DFT results

Formula	Space group	System	Functional	Remark	Highest Γ-point phonon frequency [cm^-1]	lab value
YNbO₄ (yttrium niobate)	No. 141	-	PBEsol	without LO-TO splitting	896	YNbO4 (M fergusonite (monoclinic), C2/c): highest zone-centre phonon 832 cm⁻¹ (Raman-active modes only, Raman spectroscopy)
AlIn₃NP₃	No. 8	+5.4% shear strain between [001] and [010]	PBEsol	without LO-TO splitting	480	-